Task: estimate the r²SCAN result for Li2PdPtBe4 in P4/mmm.
Answer: calculated density 6.85 g/cm3, ΔE vs. competing phases 64 meV per atom, cohesive energy (E_coh) 3.92 eV per atom and total density of states (TDOS) at EF 0.29 per eV per atom

Q: What does r²SCAN give for Hf3S4 in R3m?
A: The calculated density is 8.03 g/cm3, the ΔE vs. competing phases is 119 meV per atom, the cohesive energy (E_coh) is 6.07 eV per atom and the total density of states (TDOS) at EF is 0.52 per eV per atom.

Task: estimate the r²SCAN result for Ac4SbS3 in I4/mmm.
Answer: calculated density 7.46 g/cm3, ΔE vs. competing phases 61 meV per atom, cohesive energy (E_coh) 5.23 eV per atom and total density of states (TDOS) at EF 0.46 per eV per atom

Q: What does r²SCAN give for lead scandium antimonate in R3?
A: The calculated density is 8.35 g/cm3, the ΔE vs. competing phases is 20 meV per atom and the cohesive energy (E_coh) is 4.96 eV per atom.

Task: estimate the r2SCAN+rVV10 result for ordered Mg0.75Hg0.25Sb2 in C222.
Answer: calculated density 5.56 g/cm3, ΔE vs. competing phases 53 meV per atom and cohesive energy (E_coh) 2.53 eV per atom

Q: What does r2SCAN+U give for MgCrP2O7 in P-1?
A: The calculated density is 3.42 g/cm3 and the ΔE vs. competing phases is 11 meV per atom.

Task: estimate the r²SCAN result for LaScN2 in P4/nmm (ISPIN = 1).
Answer: calculated density 5.62 g/cm3 and cohesive energy (E_coh) 6.08 eV per atom

Task: estimate the r²SCAN result for Re6OsPt in P-6m2.
Answer: calculated density 21.38 g/cm3, ΔE vs. competing phases 25 meV per atom, cohesive energy (E_coh) 7.53 eV per atom and total density of states (TDOS) at EF 0.76 per eV per atom

Q: What does r²SCAN give for ordered Zr0.75Ti0.25Te in P-6m2?
A: The calculated density is 7.33 g/cm3, the ΔE vs. competing phases is 44 meV per atom, the cohesive energy (E_coh) is 4.80 eV per atom and the total density of states (TDOS) at EF is 0.16 per eV per atom.

Q: What does r²SCAN give for Sm3Pd4As4 in Immm?
A: The calculated density is 9.18 g/cm3, the ΔE vs. competing phases is 22 meV per atom and the total density of states (TDOS) at EF is 0.28 per eV per atom.

Task: estimate the r2SCAN+U result for CuZnAsO4 in R3.
Answer: calculated density 4.65 g/cm3 and ΔE vs. competing phases 34 meV per atom

Task: estimate the r2SCAN+rVV10 result for Mg11HgAs8 in C2.
Answer: calculated density 3.75 g/cm3, ΔE vs. competing phases 27 meV per atom and cohesive energy (E_coh) 2.95 eV per atom